Computed values

Calculations on Be-doped Σ3 (111)[1-10] symmetric tilt grain boundary of fcc Cu (areal solute density 1/0.66 nm⁻²) with r2SCAN (remark: only its sign was checked against measurements) yield a Rice-Wang strengthening energy per solute atom (positive = strengthening, negative = embrittling), solute in its most stable site on either fracture surface of 0.02 eV and a work of separation with solute minus that without, per area (solute at the most stable site of either fracture surface) of 0.00 J/m^2. With PBEsol, we obtain for Hf at the Cu(111)‖3C-SiC(111) coincidence interface, SiC being Si-terminated (one impurity atom per 0.72 nm², near-coincidence match of 13:9 surface cells, in-plane rotation 13.9°, misfit accommodated by straining SiC -1.4% and -1.4%) (remark: the same calculation in r2SCAN missed its lab check; an idealized interface, with no sites tried inside the SiC; the conductor would break within itself first) a free-surface minus interface segregation energy per solute atom (Rice-Wang, negative = embrittling), with the solute on the Cu fracture surface of 0.64 eV. Calculations on Mn substituting for Mo at the coincidence interface of tetragonal MoSi₂(110) with Ti-terminated TiN(111) (one impurity atom per 0.71 nm², near-coincidence match of 4:9 surface cells, in-plane rotation 0.1°, misfit accommodated by straining TiN 0.9% and 0.6%) with RPBE (remark: the same calculation in r2SCAN missed its lab check; an idealized interface, with no sites tried inside the TiN; the conductor would break within itself first) yield a change in Griffith work of interfacial separation per solute atom (Rice-Wang, negative if embrittling), solute on the MoSi₂ fracture surface of -0.37 eV. With PBEsol, we obtain for carbon segregated at the Ru(0001)∥TiN(001) coincidence interface (one impurity atom per 1.01 nm², near-coincidence match of 16:11 surface cells, in-plane rotation 4.3°, misfit accommodated by straining TiN 3.1% and -0.2%) (remark: the same calculation in r2SCAN missed its lab check; an idealized interface, with no sites tried inside the TiN) a free-surface minus interface segregation energy per solute atom (Rice-Wang, negative = embrittling), with the solute on the Ru fracture surface of -0.53 eV. Calculations on Pd at the Cu(001)/TiN(001) coincidence interface (one impurity atom per 0.83 nm², near-coincidence match of 13:9 surface cells, in-plane rotation 33.7°, misfit accommodated by straining TiN 1.5% and 1.5%) with RPBE (remark: the same calculation in r2SCAN missed its lab check; an idealized interface, with no sites tried inside the TiN) yield a change in Griffith work of interfacial separation per solute atom (Rice-Wang, negative if embrittling), solute on the TiN fracture surface of 1.80 eV. With r2SCAN, we obtain for interfacial Br in the Cu(111)/Si₃N₄(0001) coincidence interface (beta polymorph of Si₃N₄) (one impurity atom per 0.50 nm², near-coincidence match of 9:1 surface cells, in-plane rotation 0°, misfit accommodated by straining Si₃N₄ -0.3% and -0.3%) (remark: this method missed its lab check; an idealized interface, with no sites tried inside the Si3N4; may not be fully relaxed; the conductor would break within itself first; the fracture surfaces are metastable; includes a transfer of charge that parted faces wouldn't have) a change in Griffith work of interfacial separation per solute atom (Rice-Wang, negative if embrittling), solute on the Si₃N₄ fracture surface of -2.04 eV and a solute effect on work of separation, ΔW_sep per unit area, solute on the Si₃N₄ cleavage surface of -0.66 J/m^2. Calculations on the Pt-doped (11-21)[1-100] symmetric tilt GB in hcp Ru (areal solute density 1/0.84 nm⁻²) with PBEsol (remark: only its sign in r2SCAN was checked against measurements) yield a Rice-Wang strengthening energy per solute atom (positive = strengthening, negative = embrittling), solute in its most stable site on either fracture surface of -0.74 eV. Calculations on In-doped Σ3 (112)[1-10] symmetric tilt grain boundary of fcc Rh (areal solute density 1/0.71 nm⁻²) with RPBE (remark: only its sign in r2SCAN was checked against measurements) yield a Rice-Wang strengthening energy per solute atom (positive = strengthening, negative = embrittling), solute in its most stable site on either fracture surface of -1.12 eV. With PBEsol, we obtain for F solute atom at the [001] symmetric tilt Σ5 (310) grain boundary in face-centred cubic Al (areal solute density 1/1.01 nm⁻²) (remark: only its sign in r2SCAN was checked against measurements) a Rice-Wang strengthening energy per solute atom (positive = strengthening, negative = embrittling), solute in its most stable site on either fracture surface of -1.41 eV. With RPBE+D4, we obtain for Ti at the coincidence interface of Cu(111) with two sheets of graphene (one solute atom per 0.66 nm², matched at 12:13 surface cells, rotated by 16.1°, graphene strained by -1.5% and -1.5%) (remark: the same calculation in r2SCAN missed its lab check; an idealized interface, with no sites tried inside the graphene; its dispersion energy is unsure; its electronic state is unsure) a free-surface minus interface segregation energy per solute atom (Rice-Wang, negative = embrittling), with the solute on the Cu fracture surface of 0.10 eV. With r2SCAN, we obtain for Sn at the coincidence boundary between Mo (110) and Ru (0001) (area per solute 1.05 nm², surface cell ratio 15:16, relative rotation 24.7°, residual Ru strain 3% / 0.9%) (remark: this method missed its lab check; an idealized interface, with no sites tried inside the Ru) a free-surface minus interface segregation energy per solute atom (Rice-Wang, negative = embrittling), with the solute on the Ru fracture surface of -1.42 eV and a ΔW_sep (solute on the Ru fracture surface) of -0.22 J/m^2. Calculations on an C atom replacing Si at the coincident-lattice interface between tetragonal MoSi₂(110) and the (0001) face of Ru (area per solute 1.24 nm², surface cell ratio 7:19, relative rotation 4.2°, residual Ru strain 1.6% / 1.3%) with RPBE (remark: the same calculation in r2SCAN missed its lab check; an idealized interface, with no sites tried inside the Ru; the conductor would break within itself first) yield a change in Griffith work of interfacial separation per solute atom (Rice-Wang, negative if embrittling), solute on the MoSi₂ fracture surface of -0.14 eV. With r2SCAN, we obtain for Pb at the bcc Mo Σ5 (210)[001] symmetric tilt GB (areal solute density 1/0.89 nm⁻²) (remark: only its sign was checked against measurements) a Rice-Wang strengthening energy per solute atom (positive = strengthening, negative = embrittling), solute in its most stable site on either fracture surface of -2.75 eV and a work of separation with solute minus that without, per area (solute at the most stable site of either fracture surface) of -0.50 J/m^2. Calculations on cobalt at the coherent heterophase boundary joining the (111) plane of iridium to the (0001) plane of ruthenium (area per solute 0.77 nm², surface cell ratio 1:1, relative rotation 0°, residual Ru strain 0.5% / 0.5%) with r2SCAN (remark: this method missed its lab check; an idealized interface, with no sites tried inside the Ru; the conductor would break within itself first) yield a free-surface minus interface segregation energy per solute atom (Rice-Wang, negative = embrittling), with the solute on the Ru fracture surface of 0.75 eV and a ΔW_sep (solute on the Ru fracture surface) of 0.16 J/m^2. Calculations on W on the Cu site at the CSL interface between Al-terminated θ-CuAl₂(001) and Ta-terminated TaN(0001) in the WC structure (one impurity atom per 1.08 nm², near-coincidence match of 3:15 surface cells, in-plane rotation 15°, misfit accommodated by straining TaN 0.1% and -3.7%) with PBEsol (remark: the same calculation in r2SCAN missed its lab check; an idealized interface, with no sites tried inside the TaN; may depend strongly on the coverage; the conductor would break within itself first; the fracture surfaces are metastable) yield a change in Griffith work of interfacial separation per solute atom (Rice-Wang, negative if embrittling), solute on the CuAl₂ fracture surface of -0.43 eV. With PBEsol, we obtain for Sn segregated to the coincidence interface between Ru(0001) and N-terminated TaN(0001) in the WC structure (one impurity atom per 1.01 nm², near-coincidence match of 16:13 surface cells, in-plane rotation 13.9°, misfit accommodated by straining TaN 2.2% and 2.2%) (remark: the same calculation in r2SCAN missed its lab check; an idealized interface, with no sites tried inside the TaN; the fracture surfaces are metastable) a free-surface minus interface segregation energy per solute atom (Rice-Wang, negative = embrittling), with the solute on the Ru fracture surface of -2.06 eV. Calculations on C on a Si site at the Si-terminated CoSi₂(111)/bcc Ta(110) coincidence interface (area per solute 1.22 nm², surface cell ratio 5:8, relative rotation 24.7°, residual Ta strain 0.5% / -1.5%) with r2SCAN (remark: this method missed its lab check; an idealized interface, with no sites tried inside the Ta; the conductor would break within itself first) yield a change in Griffith work of interfacial separation per solute atom (Rice-Wang, negative if embrittling), solute on the CoSi₂ fracture surface of 1.01 eV and a solute effect on work of separation, ΔW_sep per unit area, solute on the CoSi₂ cleavage surface of 0.13 J/m^2. With PBEsol, we obtain for O-for-N substitution at the (10-11) twin interface in WC-type TaN (areal solute density 1/0.90 nm⁻²) (remark: not checked against measurements) a Rice-Wang strengthening energy per solute atom (positive = strengthening, negative = embrittling), solute in its most stable site on either fracture surface of -1.02 eV. With PBEsol, we obtain for As-for-Si substitution at the (111) twin interface in MnP-type NiSi (areal solute density 1/1.14 nm⁻²) (remark: not checked against measurements; the cut leaves faces that lie above the crystal's plain ones) a Rice-Wang embrittlement energy per solute atom, signed negative for embrittlers and positive for cohesion enhancers, solute not redistributed after cleavage of -0.58 eV. Calculations on N at the coincidence interface of Cu(111) with N-terminated wurtzite AlN(000-1) (one impurity atom per 0.72 nm², near-coincidence match of 13:9 surface cells, in-plane rotation 13.9°, misfit accommodated by straining AlN -2.2% and -2.2%) with r2SCAN (remark: this method missed its lab check; an idealized interface, with no sites tried inside the AlN; the cell's two interfaces act on each other across the thin layer; the fracture surfaces are metastable; the conductor would break within itself first; includes a transfer of charge that parted faces wouldn't have) yield a change in Griffith work of interfacial separation per solute atom (Rice-Wang, negative if embrittling), solute on the AlN fracture surface of -1.36 eV and a solute effect on work of separation, ΔW_sep per unit area, solute on the AlN cleavage surface of -0.30 J/m^2. With PBEsol, we obtain for Ru substituting for Al at the coincidence interface of NiAl(110) with Ta-terminated WC-type TaN(0001) (one solute atom per 1.51 nm², matched at 13:20 surface cells, rotated by 16.1°, TaN strained by 1.5% and -0.6%) (remark: the same calculation in r2SCAN missed its lab check; an idealized interface, with no sites tried inside the TaN; the conductor would break within itself first) a change in Griffith work of interfacial separation per solute atom (Rice-Wang, negative if embrittling), solute on the TaN fracture surface of 2.08 eV. Calculations on Zr segregant at the Ti-terminated Rh(111)/TiN(111) coincidence interface (one impurity atom per 1.00 nm², near-coincidence match of 16:13 surface cells, in-plane rotation 13.9°, misfit accommodated by straining TiN -0.4% and -0.4%) with RPBE (remark: the same calculation in r2SCAN missed its lab check; an idealized interface, with no sites tried inside the TiN; the conductor would break within itself first) yield a change in Griffith work of interfacial separation per solute atom (Rice-Wang, negative if embrittling), solute on the TiN fracture surface of 2.98 eV. With RPBE, we obtain for B at the coincidence interface of Cu(111) with N-terminated WC-type TaN(0001) (one solute atom per 0.66 nm², matched at 4:3 surface cells, rotated by 30°, TaN strained by -0.6% and -0.6%) (remark: the same calculation in r2SCAN missed its lab check; an idealized interface, with no sites tried inside the TaN; the fracture surfaces are metastable) a free-surface minus interface segregation energy per solute atom (Rice-Wang, negative = embrittling), with the solute on the Cu fracture surface of 1.15 eV. Calculations on C in an interstitial site of the (114) symmetric tilt grain boundary about [1-10] in C11b WSi₂ (areal solute density 1/0.82 nm⁻²) with RPBE (remark: not checked against measurements) yield a Rice-Wang embrittlement energy per solute atom, signed negative for embrittlers and positive for cohesion enhancers, solute not redistributed after cleavage of -1.49 eV. With r2SCAN, we obtain for the Ru-for-Al substitution at the coincidence-type interphase boundary between (111)-oriented Al₃Sc and (0001)-oriented Ti (area per solute 0.87 nm², surface cell ratio 1:4, relative rotation 0°, residual Ti strain -1.6% / -1.6%) (remark: this method missed its lab check; an idealized interface, with no sites tried inside the Ti; the conductor would break within itself first) a change in Griffith work of interfacial separation per solute atom (Rice-Wang, negative if embrittling), solute on the Al₃Sc fracture surface of 0.20 eV and a solute effect on work of separation, ΔW_sep per unit area, solute on the Al₃Sc cleavage surface of 0.04 J/m^2. Calculations on Nb at the Σ3 (112)[1-10] symmetric tilt grain boundary in fcc Ir (one solute atom per 0.72 nm²) with PBEsol (remark: only its sign in r2SCAN was checked against measurements) yield a Rice-Wang strengthening energy per solute atom (positive = strengthening, negative = embrittling), solute in its most stable site on either fracture surface of -0.34 eV. Calculations on O at the Σ17 (530)[001] symmetric tilt grain boundary in bcc W (one solute atom per 0.88 nm²) with RPBE (remark: only its sign in r2SCAN was checked against measurements) yield a Rice-Wang embrittlement energy per solute atom, signed negative for embrittlers and positive for cohesion enhancers, solute not redistributed after cleavage of -2.38 eV. Calculations on cobalt substituted for silicon at the (101) twin boundary in C54-structured TiSi₂ (area per solute 0.80 nm², axis convention a < b < c) with PBEsol (remark: not checked against measurements) yield a Rice-Wang strengthening energy per solute atom (positive = strengthening, negative = embrittling), solute in its most stable site on either fracture surface of -0.65 eV. With PBEsol, we obtain for interfacial Ge in the Ir(111)/SiO₂(0001) coincidence interface (crystalline SiO₂, α-quartz structure, O-terminated) (one impurity atom per 0.83 nm², near-coincidence match of 13:4 surface cells, in-plane rotation 13.9°, misfit accommodated by straining SiO₂ -0.4% and -0.4%) (remark: the same calculation in r2SCAN missed its lab check; an idealized interface, with no sites tried inside the SiO2; the partner has distorted; may depend strongly on the coverage; the fracture surfaces are metastable; the bare oxygen-rich face may have a lower form) a free-surface minus interface segregation energy per solute atom (Rice-Wang, negative = embrittling), with the solute on the Ir fracture surface of -0.05 eV. With r2SCAN+rVV10, we obtain for W at the coincidence interface of Mo(110) with two sheets of graphene (1.12 nm² per solute atom, 16:22 coincidence of surface unit cells, 6.2° in-plane rotation, strain in graphene of -0.1% and -2.6%) (remark: the same calculation in r2SCAN missed its lab check; an idealized interface, with no sites tried inside the graphene) a change in work of separation per solute atom (Rice-Wang model, solute left on the graphene surface, negative for embrittlement) of 7.79 eV and a ΔW_sep/A with the solute on the graphene cleavage surface of 1.12 J/m^2. Calculations on Ge at the coincidence-type interphase boundary between (111)-oriented Cu and (0001)-oriented, Ta-terminated trigonal Ta₂N (one impurity atom per 0.72 nm², near-coincidence match of 13:9 surface cells, in-plane rotation 13.9°, misfit accommodated by straining Ta₂N -1.2% and -1.2%) with RPBE (remark: the same calculation in r2SCAN missed its lab check; an idealized interface, with no sites tried inside the Ta2N; the conductor would break within itself first) yield a free-surface minus interface segregation energy per solute atom (Rice-Wang, negative = embrittling), with the solute on the Cu fracture surface of -0.34 eV. Calculations on Ta at the coincidence interface of Rh(111) with Ta-terminated WC-type TaN(0001) (one impurity atom per 1.00 nm², near-coincidence match of 16:13 surface cells, in-plane rotation 13.9°, misfit accommodated by straining TaN 1.5% and 1.5%) with RPBE (remark: the same calculation in r2SCAN missed its lab check; an idealized interface, with no sites tried inside the TaN; the conductor would break within itself first) yield a change in Griffith work of interfacial separation per solute atom (Rice-Wang, negative if embrittling), solute on the TaN fracture surface of 3.03 eV.